4H-SiC, (Sc_{Si} + O_{i}) complex, 4H polytype, charge 0, spin 1/2, on the quasi-cubic site of Si, about Cs symmetry, nucleus: C with 3 Si at 1.82 to 1.84 Å and 1 Sc at 2.11 Å, 3.18 Å from the atom with the most spin / r²SCAN on HSE06 geometries / ∫(ρ↑ − ρ↓) dV over the atom's Voronoi cell: 0.030 electrons
monoclinic HfO2 in P21/c, (In_{Hf} + Lu_{Hf}) complex, charge -1, spin 1/2, about C1 symmetry, nucleus: Lu with 7 O at 2.15 to 2.30 Å, part of the defect, 2.23 Å from the atom with the most spin / PBEsol on HSE06 geometries (remark: this charge is never the stable one) / ∫(ρ↑ − ρ↓) dV over the atom's Voronoi cell: 0.011 electrons